With PET-MAD-S 1.6 (machine-learned potential), we obtain for KPb2PCl2 (space group P-6m2) a wavenumber of the lowest-lying optical phonon at the Brillouin zone centre (negative if imaginary) of 36.32 1/cm. Calculations on ZnAl$_{2}$Se$_{4}$ (space group I$\bar{4}$, No. 82) with r2SCAN yield a wavenumber of the lowest-lying optical phonon at the Brillouin zone centre (negative if imaginary) of 85.28 1/cm. Calculations on CuPt-type InGaP$_{2}$ (+0.5% uniaxial strain along [0001]) with PBEsol yield a wavenumber of the lowest-lying optical phonon at the Brillouin zone centre (negative if imaginary) of 62.95 1/cm. Calculations on Hg$_{2}$ZnTe$_{3}$ (space group Imm2, No. 44) (+0.75% biaxial strain in the (010) plane) with Stillinger-Weber (force field) yield a wavenumber of the lowest-lying optical phonon at the Brillouin zone centre (negative if imaginary) of 47.18 1/cm.